Computed values

PBE+D3(BJ) gives the point defect Sb<sub>Te</sub> in trigonal Ti<sub>3</sub>Se<sub>4</sub>Te<sub>2</sub> [P-3m1, #164] (site fraction 1/8) a substitution energy of 0.88 eV.